{"compound": "(11-20)-oriented GaAl3Sb4 surface", "space_group": "R3m, #160", "system": "film thickness 4.4 Å", "method": "PBE", "mean NN distance [angstrom]": 2.644, "slab thickness between the outermost nuclei [angstrom]": 2.789, "shortest nearest-neighbor distance [angstrom]": 2.642}
{"compound": "(11-20)-oriented Ga2NP surface", "space_group": "P3m1, #156", "system": "film thickness 5.3 Å", "method": "PBE", "mean NN distance [angstrom]": 2.025, "slab thickness between the outermost nuclei [angstrom]": 4.363, "shortest nearest-neighbor distance [angstrom]": 1.875}
{"compound": "(100)-oriented In2GaSb3 surface", "space_group": "I-4m2, #119", "system": "film thickness 6.9 Å", "method": "PBE", "mean NN distance [angstrom]": 2.791, "slab thickness between the outermost nuclei [angstrom]": 5.254, "shortest nearest-neighbor distance [angstrom]": 2.695}
{"compound": "B2 TiZn", "space_group": "Pm-3m", "system": "(110) surface, 10.9 Å film", "method": "PBEsol", "mean NN distance [angstrom]": 2.685, "slab thickness between the outermost nuclei [angstrom]": 8.792, "shortest nearest-neighbor distance [angstrom]": 2.685}
{"compound": "B20 MnSi", "space_group": "P213", "system": "(001) surface, 9.0 Å film", "method": "PBEsol", "mean NN distance [angstrom]": 2.310, "slab thickness between the outermost nuclei [angstrom]": 7.543, "shortest nearest-neighbor distance [angstrom]": 2.272}
{"compound": "NbWSe4", "space_group": "C2/m, #12", "system": "sheet, 2-layer", "method": "r²SCAN+D3(BJ)", "mean NN distance [angstrom]": 2.543, "thickness between the outermost atoms [angstrom]": 9.856, "average interlayer distance d [angstrom]": 6.456}
{"compound": "(110)-oriented AlSb surface", "system": "film thickness 11.0 Å", "method": "r2SCAN", "mean NN distance [angstrom]": 2.660, "slab thickness between the outermost nuclei [angstrom]": 9.242, "shortest nearest-neighbor distance [angstrom]": 2.639}
{"compound": "Pt4SSe7", "space_group": "Pm, #6", "system": "sheet, 1 layer thick", "method": "PBE+D3(BJ)", "mean NN distance [angstrom]": 2.477, "thickness between the outermost atoms [angstrom]": 2.688, "a-axis lattice constant [angstrom]": 6.381, "lattice parameter b [angstrom]": 7.368}
{"compound": "Ruddlesden-Popper Ba2PbO4", "space_group": "I4/mmm", "system": "(001) surface, 13.3 Å film", "method": "PBEsol", "mean NN distance [angstrom]": 2.309, "slab thickness between the outermost nuclei [angstrom]": 10.91, "shortest nearest-neighbor distance [angstrom]": 2.128}
{"compound": "(001)-oriented Co2Ni2Cu surface", "space_group": "Immm, #71", "system": "film thickness 12.4 Å", "method": "PBEsol", "mean NN distance [angstrom]": 2.395, "slab thickness between the outermost nuclei [angstrom]": 10.97, "shortest nearest-neighbor distance [angstrom]": 2.375}
{"compound": "Au5Ag", "system": "(100) film, approximately 14 Å thick, {111} in cubic notation, with zinc replacing the outermost gold", "method": "PBE", "mean NN distance [angstrom]": 2.835, "thickness between the outermost atoms [angstrom]": 11.74, "shortest interatomic distance between a substituted site and the remainder of the film [angstrom]": 2.783}
{"compound": "(100)-oriented CaCo2P2 surface", "space_group": "I4/mmm, #139", "system": "film thickness 7.6 Å", "method": "PBEsol", "mean NN distance [angstrom]": 2.264, "slab thickness between the outermost nuclei [angstrom]": 6.243, "shortest nearest-neighbor distance [angstrom]": 2.090}
{"compound": "(11-20)-oriented WC-type WN surface", "system": "film thickness 5.7 Å", "method": "PBEsol", "mean NN distance [angstrom]": 2.089, "slab thickness between the outermost nuclei [angstrom]": 4.093, "shortest nearest-neighbor distance [angstrom]": 2.068}
{"compound": "(10-11)-oriented Ba2N surface", "space_group": "R-3m, #166", "system": "film thickness 10.1 Å", "method": "PBEsol", "mean NN distance [angstrom]": 2.624, "slab thickness between the outermost nuclei [angstrom]": 8.129, "shortest nearest-neighbor distance [angstrom]": 2.573}
{"compound": "(111)-oriented Mo surface", "system": "film thickness 5.4 Å", "method": "PBEsol", "mean NN distance [angstrom]": 2.508, "slab thickness between the outermost nuclei [angstrom]": 3.937, "shortest nearest-neighbor distance [angstrom]": 2.483}
{"compound": "(010)-oriented Pb5SSe2Te2 surface", "space_group": "R3m, #160", "system": "film thickness 4.4 Å", "method": "PBEsol", "mean NN distance [angstrom]": 2.820, "slab thickness between the outermost nuclei [angstrom]": 2.425, "shortest nearest-neighbor distance [angstrom]": 2.697}
{"compound": "(11-20)-oriented SnGe4C surface", "space_group": "P3m1, #156", "system": "film thickness 7.7 Å", "method": "PBEsol", "mean NN distance [angstrom]": 2.257, "slab thickness between the outermost nuclei [angstrom]": 7.167, "shortest nearest-neighbor distance [angstrom]": 1.888}
{"compound": "(11-20)-oriented RuCoAl4 surface", "space_group": "R-3m, #166", "system": "film thickness 8.1 Å", "method": "PBEsol", "mean NN distance [angstrom]": 2.408, "slab thickness between the outermost nuclei [angstrom]": 6.371, "shortest nearest-neighbor distance [angstrom]": 2.358}
{"compound": "(11-20)-oriented hexagonal WO3 surface", "space_group": "P6/mmm, #191", "system": "film thickness 12.3 Å", "method": "PBEsol", "mean NN distance [angstrom]": 1.822, "slab thickness between the outermost nuclei [angstrom]": 11.02, "shortest nearest-neighbor distance [angstrom]": 1.707}
{"compound": "(010)-oriented HfZrO4 surface", "space_group": "P21/m, #11", "system": "film thickness 3.6 Å", "method": "PBE", "mean NN distance [angstrom]": 1.994, "slab thickness between the outermost nuclei [angstrom]": 1.925, "shortest nearest-neighbor distance [angstrom]": 1.992}
{"compound": "(001)-oriented monoclinic NiP2 surface", "space_group": "C2/c, #15", "system": "film thickness 14.5 Å", "method": "r2SCAN", "mean NN distance [angstrom]": 2.180, "slab thickness between the outermost nuclei [angstrom]": 13.41, "shortest nearest-neighbor distance [angstrom]": 2.133}
{"compound": "(110)-oriented NbCoSn surface", "space_group": "F-43m, #216", "system": "film thickness 4.2 Å", "method": "PBEsol", "mean NN distance [angstrom]": 2.380, "slab thickness between the outermost nuclei [angstrom]": 2.655, "shortest nearest-neighbor distance [angstrom]": 2.257}
{"compound": "(001)-oriented Cs2O surface", "space_group": "Pnnm, #58", "system": "film thickness 4.2 Å", "method": "PBEsol", "mean NN distance [angstrom]": 2.730, "slab thickness between the outermost nuclei [angstrom]": 2.676, "shortest nearest-neighbor distance [angstrom]": 2.730}
{"compound": "(110)-oriented ThSi2 surface", "space_group": "I41/amd, #141", "system": "film thickness 4.3 Å", "method": "r2SCAN", "mean NN distance [angstrom]": 2.622, "slab thickness between the outermost nuclei [angstrom]": 3.057, "shortest nearest-neighbor distance [angstrom]": 2.360}
{"compound": "(0001)-oriented alpha-quartz SiO2 surface", "system": "film thickness 5.5 Å", "method": "PBEsol", "mean NN distance [angstrom]": 1.576, "slab thickness between the outermost nuclei [angstrom]": 4.483, "shortest nearest-neighbor distance [angstrom]": 1.521}
{"compound": "(11-20)-oriented NaInS2 surface", "space_group": "R-3m, #166", "system": "film thickness 5.7 Å", "method": "PBEsol", "mean NN distance [angstrom]": 2.560, "slab thickness between the outermost nuclei [angstrom]": 4.058, "shortest nearest-neighbor distance [angstrom]": 2.401}
{"compound": "HfZr", "system": "(11-20) film, thickness ≈ 8 Å, Mg substituted for the outermost Hf", "method": "PBEsol", "mean NN distance [angstrom]": 3.029, "thickness between the outermost atoms [angstrom]": 6.407, "shortest interatomic distance between a substituted site and the remainder of the film [angstrom]": 3.114}
{"compound": "(100)-oriented TiIrO4 surface", "space_group": "Cmmm, #65", "system": "film thickness 6.4 Å", "method": "LDA", "mean NN distance [angstrom]": 1.878, "slab thickness between the outermost nuclei [angstrom]": 5.631, "shortest nearest-neighbor distance [angstrom]": 1.825}
{"compound": "(11-20)-oriented InGaNAs surface", "space_group": "R3m, #160", "system": "film thickness 3.7 Å", "method": "LDA", "mean NN distance [angstrom]": 2.023, "slab thickness between the outermost nuclei [angstrom]": 2.854, "shortest nearest-neighbor distance [angstrom]": 1.833}
{"compound": "(11-20)-oriented CdHgS2 surface", "space_group": "R3m, #160", "system": "film thickness 8.3 Å", "method": "PBEsol", "mean NN distance [angstrom]": 2.472, "slab thickness between the outermost nuclei [angstrom]": 6.675, "shortest nearest-neighbor distance [angstrom]": 2.461}
{"compound": "(11-20)-oriented ZnO surface", "system": "film thickness 4.9 Å", "method": "PBE", "mean NN distance [angstrom]": 1.919, "slab thickness between the outermost nuclei [angstrom]": 3.292, "shortest nearest-neighbor distance [angstrom]": 1.885}
{"compound": "(100)-oriented WGe2 surface", "space_group": "I4/mmm, #139", "system": "film thickness 5.0 Å", "method": "PBEsol", "mean NN distance [angstrom]": 2.548, "slab thickness between the outermost nuclei [angstrom]": 3.526, "shortest nearest-neighbor distance [angstrom]": 2.372}